Calculated properties

[r2SCAN] monoclinic ZrO2 (P21/c), interstitial C, net spin 1 μB at charge -1 and 0 μB at charge -2, in a metastable form at charge -2 (remark: one charge is never the lowest (negative U); this method missed its lab check): transition level above valence band (-1/-2) = 2.97 eV, transition level below conduction band (-1/-2) = 1.18 eV
[rev-vdW-DF2//r2SCAN+rVV10] Ta(110) slab, initially bare, with O surface coverage of 1.1 atoms per square nanometre, 0.92 nm² cell (remark: r2SCAN+rVV10 missed its lab check on level shifts): work function = 4.83 eV, change in work function from the unmodified surface = -0.10 eV
[harmonic transition-state theory on RPBE//rev-vdW-DF2] conversion of adsorbed HCOOH to adsorbed CHOH plus adsorbed oxygen on Ru(0001) covered beforehand by 2.9 TMM per nm², 1.02 nm² cell, tmm: trimethylenemethane (remark: the barrier may be too high, as the path starts above the reactants' lowest state): log10 of the reaction probability per collision from the gas (300 °C, if the layer doesn't block it) = -22.9
[BEEF-vdW on rev-vdW-DF2 geometries] clean Ag(111), ordered monolayer of the carboxylic acid C8H8O2 (R-COOH → RCOO* + ½ H2, R = benzyl), 3.47 molecules per nm², 1 per cell (remark: this kind of calculation missed its lab check; such changes were mostly too negative): change in work function on coating = -0.06 eV
[optB88-vdW//rev-vdW-DF2] surface dissociation step Hf(CH3)* + * → Hf(CH2)* + H* on Hf/N-terminated HfN(100) (remark: this method puts whole depositions too far uphill): reaction energy (each species adsorbed separately) = -0.23 eV
[HSE06 on r2SCAN geometries] non-crystalline In–Ga–Zn oxide with [In]:[Ga]:[Zn] = 1:3:6, Zn atom (bonded to 4 O; 3.96 Å from the defect) at an O vacancy holding one H (charge +1; as H on metal; the missing O was bonded to 1 Ga and 2 Zn; nearest metals Zn at 1.8 Å, Ga at 1.8 Å, Ga at 2.8 Å, Zn at 2.9 Å and Zn at 3.4 Å) (remark: such values missed their lab check; a learned potential made the glass): quadrupole coupling C_Q of ⁶⁷Zn = 46.5 MHz
[r2SCAN] ZrSi2 (Cmcm), free-standing 0.42 nm diameter [100] nanowire, 3 atoms per repeat, as ZrSi2 (remark: magnetic here, unlike the bulk, perhaps spuriously; another spin state competes): largest atomic magnetic moment = 0.81 μB, lowest atomic magnetic moment (negative if opposed to the largest) = -0.01 μB, net sum of the atomic magnetic moments (per 3-atom cell) = 0.80 μB
[r2SCAN with a full core hole] non-crystalline In–Ga–Zn oxide with [In]:[Ga]:[Zn] = 5:1:6, O atom (neighbours Zn at 1.97 Å (which has 4 O), In at 2.20 Å (3 O), In at 2.23 Å (6 O), In at 2.41 Å (6 O); 2.62 Å from the defect) at an O vacancy (charge 0; the missing O was bonded to 1 In and 2 Zn; nearest metals In at 1.3 Å, Zn at 1.7 Å, Zn at 2.7 Å, Zn at 2.8 Å and Zn at 3.2 Å) (remark: such values missed their lab check; a learned potential made the glass; includes a lasting rearrangement of the glass): shift of the onset of the O K-edge absorption (relative to the same atom without the defect) = 0.03 eV, shift of the centroid of the O K-edge absorption (relative to the same atom without the defect) = -0.19 eV
[optB88-vdW//rev-vdW-DF2] surface reaction Al(N(CH3)2)(C5H4C2H5)(ad) → Al(C5H4C2H5)(ad) + N(CH3)2(ad) on Al/Ru-terminated RuAl (110) (remark: the same calculation in rev-vdW-DF2 missed its lab check; an adsorbate's ring lies on the surface, and has nearly left its metal): activation barrier from the adsorbed reactant = 0.90 eV
[harmonic transition-state theory on rev-vdW-DF2] breakup of surface-bound Mo(C6H6)2 into adsorbed Mo(C6H6) and C6H6 fragments on the (110) face of molybdenum already carrying 9.1 NH per square nanometer, 1.75 nm² cell (remark: this method missed its lab check on clean surfaces' barriers; the layer rearranges into a higher form than its reference, and a lower one may exist; the layer has a lower arrangement that the search missed; the barrier may be too high, as the path starts above the reactants' lowest state; the saddle has no imaginary mode on a rigid slab; DFT didn't follow the whole path; may be too fast, as any rise to the separated fragments isn't counted): log10 of the forward rate constant in s⁻¹ (200 °C) = 2.0, log10 of the forward rate constant in s⁻¹ (300 °C) = 3.8, log10 of the forward rate constant in s⁻¹ (400 °C) = 5.0
[PBEsol (partly with r2SCAN force constants) + T-matrix and Boltzmann transport] zinc-blende AlAs (F-43m), Ni on Al's site, neutral, 3 unpaired electrons, 1e20 defects/cm³ (remark: the same calculation in r2SCAN missed its lab check; leaves out scattering by the defect's spin or reorientation): lattice thermal conductivity at 300 K (free paths limited by boundaries to 20 nm) = 6.85 W/(m K), lattice thermal conductivity at 300 K (free paths limited by boundaries to 100 nm) = 15.3 W/(m K), lattice thermal conductivity at 300 K (free paths limited by boundaries to 1000 nm) = 30.8 W/(m K)
[rev-vdW-DF2//r2SCAN+rVV10] restructured C54 TiSi2(001) with 7.7 N nm⁻² adsorbed on the initially bare surface, reaction N(g) → N(surface), 1.57 nm² cell (remark: not checked against measurements; a rebuilt layer, which a real surface needn't reach): mean reaction energy (from zero up to this coverage) = -6.62 eV